Computed values

r²SCAN gives La4MgW8O27 (P-3c1) an elastic shear modulus of 97 GPa and a Young's modulus of 251 GPa.